{"formula": "orthorhombic Nd₂O₅Ti", "sg": "Pnma, orthorhombic", "xc": "r2SCAN", "elastic constant (C44) [GPa]": 80.9, "elastic constant (C55) [GPa]": 55.9, "elastic constant (C66) [GPa]": 68.6}
{"formula": "hexagonal AlC₂Ta₂Zr", "sg": "P6₃/mmc, hexagonal", "xc": "r2SCAN", "mean Bader charge (Zr) [e]": 1.86, "mean Bader charge (Ta) [e]": 1.13, "mean Bader charge (Al) [e]": -0.13, "mean Bader charge (C) [e]": -1.99}
{"formula": "tetragonal Ni₁₄TaTi", "sg": "P4/mmm, tetragonal", "xc": "r2SCAN", "magnetisation [T]": 0.36, "spin polarisation at Fermi level [%]": -79}
{"formula": "tetragonal CaF₈Na₂Pa", "sg": "I4̄m2, tetragonal", "xc": "r²SCAN shifted to the HSE06 gap", "refractive index at 589 nm (across c)": 1.47, "refractive index at 589 nm (along c)": 1.48}
{"formula": "LaSc2Ru", "sg": "P4/mmm", "xc": "r2SCAN", "nearest neighbours (Sc–Ru) [Å]": 2.76, "nearest neighbours (La–La) [Å]": 3.27}
{"formula": "GdMoO4Br", "sg": "P-1", "xc": "HSE06", "computed least direct gap [eV]": 3.21}
{"formula": "tetragonal Rh₃Sc₂Zr", "sg": "P4/mmm, tetragonal", "xc": "r2SCAN", "quadrupole coupling size (Zr) [MHz]": 2.33, "highest NQR line (Zr) [MHz]": 0.700}
{"formula": "HgRuF6", "sg": "P-1", "xc": "r2SCAN", "field gradient Vzz (Ru) [×10²¹ V/m²]": 19.1, "field gradient's asymmetry (Ru)": 0.15, "quadrupole coupling size (Ru) [MHz]": 213, "highest NQR line (Ru) [MHz]": 63.5}